{"formula": "gaseous PdMe2(PMe3)⁻", "case": "doublet, anion of: dimethyl(trimethylphosphine)palladium", "xc": "ωB97X-D3(BJ)", "net Hirshfeld charge on the Pd atom [e]": 0.25, "least positive partial charge on a single methyl ligand from Hirshfeld population analysis [e]": -0.57, "maximum Hirshfeld charge on a single methyl ligand [e]": -0.44, "Hirshfeld fragment charge of PMe3 [e]": -0.25, "net Hirshfeld spin population at the Pd site": 0.53, "lowest net spin Nα − Nβ on one Me ligand (Hirshfeld partitioning)": 0.09}
{"formula": "reaction Rh(EtCp)(chd)* → Rh(cyclo[C(CHCH3)CHCHCHCH])(chd)* + H* on Rh(100)", "case": "chd: 1,3-cyclohexadiene", "xc": "harmonic transition-state theory on rev-vdW-DF2", "remark": "this method missed its lab check on barriers", "log10 kf(200 °C) in s⁻¹": 10.9, "log10 kf(300 °C) in s⁻¹": 11.3, "log10 kf(400 °C) in s⁻¹": 11.5, "reactive sticking coefficient at 300 °C (log10)": 0.0}
{"formula": "a-Al₂O₃/a-InGaZnO₄ stack", "case": "O vacancy with added 2 H (charge +2; 6.8 Å into the amorphous InGaZnO4 from the interface; nearest its centre are H at 0.5 Å, In at 1.8 Å and H at 1.9 Å) in a stack", "xc": "PBEsol on HSE06 geometries", "remark": "atoms' shifts narrowly missed their lab check; one small model of the interface; includes a wider rearrangement of the stack; atoms move off their sites", "initial-state O 1s XPS shift produced by the defect at a single atomic site 2.8 Å from its center [eV]": 0.61, "initial-state O 1s BE shift due to the defect for the atom with the lower of 2 distinct values 3.1 Å from its center [eV]": 0.07, "defect-induced initial-state O 1s binding-energy shift for one atom 3.1 Å from the defect center (higher-valued of 2 site types at that distance) [eV]": 1.09, "initial-state O 1s XPS shift produced by the defect at a single atomic site 3.2 Å from its center [eV]": 0.47, "initial-state O 1s XPS shift produced by the defect at a single atomic site 3.5 Å from its center [eV]": -0.12, "initial-state Zn 2p XPS shift produced by the defect at a single atomic site 3.6 Å from its center [eV]": 0.85}
{"formula": "bare InP(110)", "case": "band of the symmetric N-C stretch of CH3 bonded to N (one mode per cell) at the reacting site after the step SiMe3(NMe2) → SiMe3* + NMe2*, 1.5 nm² per periodic cell", "xc": "rev-vdW-DF2", "remark": "the product may have lower forms", "average interatomic distance in the bonds that stretch [Å]": 1.449}
{"formula": "low-k organosilicate cluster model Si(CH₃)₂O(SiH₂O) (ring), Si-O bond of Si(CH₃)₂-O, aqueous cleavage by HF₂⁻", "case": "3 extra explicit H2O, [etchant] = 1 M, associative pathway", "xc": "PBE0-D3(BJ)/SMD//B3LYP-D4", "remark": "this method missed its lab check; no saddle was found, so a constrained structure stands in for it", "relative free energy of TS2 at 25 °C (Si-O cleavage, separated reactants taken as zero) [kJ mol⁻¹]": 20.1}
{"formula": "amorphous oxide of Ga and Zn in the atomic ratio 1:5", "case": "O atom (bonded to 1 Ga and 3 Zn at 1.90 to 2.12 Å), melt-quench model no. 5, without defects", "xc": "DFT-r2SCAN", "remark": "such values missed their lab check; a learned potential made the glass", "¹⁷O quadrupolar coupling constant C_Q [MHz]": 3.42, "EFG asymmetry parameter η": 0.82}
{"formula": "Cu", "sg": "Fm-3m", "case": "randomly placed Co atoms on Cu sites, 2.9 per 100 lattice sites, begun with parallel moments", "xc": "DFT-PBEsol", "remark": "a cell was relaxed with other moments than it ended with", "average local moment magnitude [μ_B]": 0.03, "largest local magnetic moment magnitude [μ_B]": 1.42}
{"formula": "amorphous In-Ga oxide (In:Ga = 1:5)", "case": "Ga atom (bonded to 5 O; 3.14 Å from the defect) at interstitial H (charge -1; as a hydroxyl; nearest metals Ga at 2.4 Å, Ga at 2.6 Å, Ga at 2.7 Å, Ga at 2.7 Å and Ga at 2.8 Å)", "xc": "HSE06 on r²SCAN geometries", "remark": "such values missed their lab check; a learned potential made the glass; metals trap two of the electrons, and in HSE06 such forms are almost never as stable as charge +1", "gallium-71 quadrupolar coupling C_Q [MHz]": -11.1}
{"formula": "corundum (aluminum oxide)", "case": "La–Cu complex (La_{Al}–Cuᵢ), charge +3, spin 1, about C1 symmetry, nucleus: Al with 6 O at 1.80 to 1.98 Å and 1 Cu at 2.27 Å, 2.27 Å from the atom with the most spin", "xc": "DD-PBE0 on HSE06 geometries", "remark": "the isotropic part lacks core polarization", "isotropic component of the aluminum-27 hyperfine interaction [MHz]": -6.45, "²⁷Al dipolar hyperfine coupling b (A∥ = a_iso + 2b) [MHz]": 0.63}
{"formula": "the aqueous cleavage of the Si-Si bond of Si(SiH3)2F-SiH3 (a cluster model of silicon) by HF with H3O⁺", "case": "3 further explicit waters, etchant at 1 mol/L, its parts already together, associative path", "xc": "ωB97M-V/C-PCM//B3LYP-D4", "remark": "this method missed its lab check", "free energy of the pre-reaction complex with respect to the isolated reactants at 25 °C [kJ mol⁻¹]": 37.6, "free energy of the adduct intermediate relative to the isolated reactants at 25 °C [kJ mol⁻¹]": 76.0, "free energy of the second transition state (Si–Si bond breaking, 3 hydrogen transfers) with respect to the isolated reactants at 25 °C [kJ mol⁻¹]": 152.7, "ΔGPC relative to isolated reactants (T = 25 °C) [kJ mol⁻¹]": -75.0}
{"formula": "(101) face of alpha-cristobalite (SiO₂) bearing 4.9 NH₂ groups per square nanometer", "case": "surface N atom (bonded to H, and to C of the adsorbate; 2.0 Å above the adsorbate-free surface's top heavy atom) beside reacted CO (turned into CH2NO (with NH2 from the slab, on Si)), adsorption density 0.61 nm⁻²", "xc": "r²SCAN ΔSCF on r²SCAN+rVV10 geometries", "remark": "its lab check passed, but had no case like this; one of several forms of this termination; the surface is metastable, as it has a lower form; other products may be lower; less sure, as electrons probably drifted into a level that the hole pulls down", "N 1s BE (vs. E_vac of the adsorbate-free surface, one-point calibration to experiment) [eV]": 402.98}
{"formula": "gaseous HfCl(NH2)", "case": "name: amidochlorohafnium", "xc": "binary-encounter-Bethe (BEB) theory on G0W0 levels//ωB97X-D3(BJ)", "remark": "not checked against measurements; the spin-orbit correction may lower a closed shell slightly too much", "50 eV total electron ionisation (EI) cross-section [Å²]": 11.9, "70 eV total electron ionisation (EI) cross-section [Å²]": 12.0, "100 eV total electron ionisation (EI) cross-section [Å²]": 11.3, "200 eV total electron ionisation (EI) cross-section [Å²]": 8.66, "500 eV total electron ionisation (EI) cross-section [Å²]": 4.95, "1000 eV total electron ionisation (EI) cross-section [Å²]": 2.97}